Formula  Case  Functional  Remark  Bond length O-C [Å]  Bond length O-Hf (to the surface) [Å]  Height above the adsorbate-free surface's top heavy atom [Å]
clean m-HfO₂(1̄11)  O atom (in C2F3O2; bonded to C, and to Hf of the surface; one of 2 alike) of reacted CF3COOH (split into C2F3O2 (on Hf) and H (on O)), coverage 0.76 per nm²  r2SCAN+rVV10  other products may be lower  1.24  2.20  0.9